Computed values

WC predicts that a neutral Si-site vacancy in fluorite-type nickel disilicide (calculated in a cell of 24 atoms) has a DOS within ~0.4 eV of E$_F$ of 0.285 states/eV per atom.

HSE06 hybrid DFT predicts that a neutral Ni-on-Ti antisite (site 2 of 2) in Ti3Rh2NiGaAl2 (Amm2) (27-atom cell) has a DOS within ~0.4 eV of E$_F$ of 0.388 states/eV per atom.

DFT-LDA predicts that BaIr2B2 (I4/mmm) has a DOS within ~0.4 eV of E$_F$ of 0.276 states/eV per atom.

r2SCAN meta-GGA predicts that La incorporated on the Sr sublattice in CaSrBa$_2$ (P4/mmm) (sublattice concentration 1/8) has a DOS within ~0.4 eV of E$_F$ of 1.491 states/eV per atom.

r²SCAN+SOC predicts that a neutral Nb interstitial in Nb$_8$AsP$_7$ (Amm2) (calculated in a cell of 32 atoms) has a DOS within ~0.4 eV of E$_F$ of 0.332 states/eV per atom.

HSEsol predicts that Ti6NiBi2 (P31m) has a DOS within ~0.4 eV of E$_F$ of 0.643 states/eV per atom.

HSE06 hybrid DFT gives a neutral S interstitial in La6NSe3S2 (C2/m) (36-atom cell) a DOS within ~0.4 eV of E$_F$ of 0.306 states/eV per atom.

r2SCAN meta-GGA gives V substituting for Nb in Nb2NiSi2 (Immm) (12.5% V) a DOS within ~0.4 eV of E$_F$ of 0.349 states/eV per atom.